DFT results

Task: estimate the B3LYP-D4/C-PCM with no outer waters result for aqueous [TeO2F3(OH)]²⁻ (octahedral, singlet).
Answer: shortest bond distance d(Te–F) 2.014 Å, longest Te–F bond distance 2.030 Å, Te–O(oxo) bond distance 1.855 Å and r(Te-OH) 2.003 Å

Task: estimate the B3LYP-D4/C-PCM with no outer waters result for [TeOF5(OH)]²⁻(aq) (pentagonal dipyramidal, spin singlet).
Answer: shortest bond distance d(Te–F) 2.031 Å, longest Te–F bond distance 2.049 Å, Te–O(oxo) bond distance 1.841 Å and r(Te-OH) 1.960 Å